We ran r2SCAN on a film, in (001) orientation, of hafnium carbide (~12 Å thick, outermost Hf replaced by Nb) and found that its N(E) within ~0.2 eV of EF is 0.176 states/eV per atom.
When a film, in (111) orientation, of TiCo₃ (film thickness ~8 Å) is calculated with r2SCAN (remark: doubtful), the N(E) within ~0.2 eV of EF is 0.825 states/eV per atom, the spin polarization near the Fermi level is -73.70 % and the largest on-site spin moment is 1.550 μ_B.
We ran PBEsol on B1 hafnium nitride (001) (film 13.5 angstroms in thickness) and found that its N(E) within ~0.2 eV of EF is 0.272 states/eV per atom.
When Ti₂CN (101̄0) (space group R3̄m) (film 3.5 angstroms in thickness) is calculated with PBEsol, the N(E) within ~0.2 eV of EF is 0.373 states/eV per atom.
We ran PBE+D4 on a (001) film of CuAsS (about 11 Å thick, with Bi for the outermost As) and found that its N(E) within ~0.2 eV of EF is 0.382 states/eV per atom.
We ran r2SCAN+D3(BJ) on 1T-tantalum disulfide and found that its N(E) within ~0.2 eV of EF is 0.510 states/eV per atom and its mean Fermi velocity ⟨vF⟩ is 5.255 10⁵ m/s.
When HfTi₅N₆ (100) (space group C2/m) (film 9.0 angstroms in thickness) is calculated with PBEsol, the N(E) within ~0.2 eV of EF is 0.368 states/eV per atom.
We ran PBE on the (11-20) surface of YLuAsBi (space group R3m) (8.4 Å film) (remark: doubtful) and found that its N(E) within ~0.2 eV of EF is 0.210 states/eV per atom.
We ran r2SCAN on a film, in (100) orientation, of CoNiCu (film thickness ca. 12 Å, {0001} surface in the underlying hexagonal setting, Ir substitution at the outermost Co positions) and found that its N(E) within ~0.2 eV of EF is 0.787 states/eV per atom, its spin polarization near the Fermi level is -50.46 % and its largest on-site spin moment is 1.927 μ_B.
We ran PBE on the (110) surface of CoPtNiAl3 (space group C2/m) (14.6 Å film) and found that its N(E) within ~0.2 eV of EF is 0.510 states/eV per atom, its spin polarization near the Fermi level is -0.68 % and its largest on-site spin moment is 0.529 μ_B.
We ran PBEsol on W (space group Im-3m) and found that its N(E) within ~0.2 eV of EF is 0.453 states/eV per atom and its mean Fermi velocity ⟨vF⟩ is 8.196 10⁵ m/s.
When rutile-type iridium oxide (110) (film 16.0 angstroms in thickness) is calculated with RPBE, the N(E) within ~0.2 eV of EF is 0.615 states/eV per atom.
We ran PBE on a film, in (100) orientation, of SrSnP (roughly 9 angstroms thick, using the ordered phase's crystallographic axes) and found that its N(E) within ~0.2 eV of EF is 0.355 states/eV per atom.
We ran PBE on MoSiC₂ (112̄0) (space group P6₃mc) (film 6.2 angstroms in thickness) and found that its N(E) within ~0.2 eV of EF is 0.466 states/eV per atom.
We ran WC on tantalum hemicarbide (001) (space group Pbcn) (film 10.7 angstroms in thickness) and found that its N(E) within ~0.2 eV of EF is 0.490 states/eV per atom.
We ran PBE on silver and found that its N(E) within ~0.2 eV of EF is 0.275 states/eV per atom and its mean Fermi velocity ⟨vF⟩ is 13.95 10⁵ m/s.
When the (10-10) surface of NiAs-type CrSb (space group P63/mmc) (10.4 Å film) is calculated with PBE, the N(E) within ~0.2 eV of EF is 0.448 states/eV per atom, the spin polarization near the Fermi level is 49.01 % and the largest on-site spin moment is 3.090 μ_B.
We ran PBE on W₄BO (100) (space group I4̄m2) (film 8.7 angstroms in thickness) and found that its N(E) within ~0.2 eV of EF is 0.518 states/eV per atom.
We ran PBEsol on NiCuAl₃ (112̄0) (space group P3m1) (film 8.1 angstroms in thickness) and found that its N(E) within ~0.2 eV of EF is 0.326 states/eV per atom.
When the (100) surface of YRu2P2 (space group I4/mmm) (10.0 Å film) is calculated with PBEsol, the N(E) within ~0.2 eV of EF is 0.492 states/eV per atom.
When Ca₂PtZn (010) (space group Amm2) (film 8.5 angstroms in thickness) is calculated with LDA, the N(E) within ~0.2 eV of EF is 0.540 states/eV per atom.
We ran LDA on a 2D slab of iron selenide (space group P4/nmm) (3-layer stack) (remark: doubtful) and found that its N(E) within ~0.2 eV of EF is 0.722 states/eV per atom.
We ran LDA on TiTaSi₄ (010) (space group Amm2) (film 5.3 angstroms in thickness) and found that its N(E) within ~0.2 eV of EF is 0.640 states/eV per atom.
We ran PBE on CoCu₃ (space group Fm3̄m) and found that its N(E) within ~0.2 eV of EF is 1.415 states/eV per atom, its mean Fermi velocity ⟨vF⟩ is 1.900 10⁵ m/s, its spin polarization near the Fermi level is -75.43 % and its largest on-site spin moment is 1.537 μ_B.
We ran PBE on RuCoSi₂ (100) (space group P2₁) (film 13.7 angstroms in thickness) and found that its N(E) within ~0.2 eV of EF is 0.517 states/eV per atom, its spin polarization near the Fermi level is -8.68 % and its largest on-site spin moment is 0.528 μ_B.
We ran PW91 on lutetium nickel borocarbide (100) (space group I4/mmm) (film 3.4 angstroms in thickness) and found that its N(E) within ~0.2 eV of EF is 0.502 states/eV per atom.
We ran PBE+D3(BJ) on hexagonal GaTe (space group P63/mmc) and found that its N(E) within ~0.2 eV of EF is 0.016 states/eV per atom.
When Ti₃MoCN (010) (space group Imm2) (film 8.4 angstroms in thickness) is calculated with PBE+rVV10L, the N(E) within ~0.2 eV of EF is 0.843 states/eV per atom.
We ran r2SCAN+D4 on Cd₅S₃Se₂ (112̄0) (space group R3̄m) (film 5.9 angstroms in thickness) and found that its N(E) within ~0.2 eV of EF is 0.282 states/eV per atom.
We ran PBEsol on MgMnGe (001) (space group P4/nmm) (film 12.9 angstroms in thickness) and found that its N(E) within ~0.2 eV of EF is 0.553 states/eV per atom and its largest on-site spin moment is 2.061 μ_B.
We ran PW91 on SiAl₂ (101̄0) (space group P3̄m1) (film 17.2 angstroms in thickness) and found that its N(E) within ~0.2 eV of EF is 0.395 states/eV per atom.
We ran RPBE on MoIr (space group R3̄m) and found that its N(E) within ~0.2 eV of EF is 0.796 states/eV per atom and its mean Fermi velocity ⟨vF⟩ is 6.363 10⁵ m/s.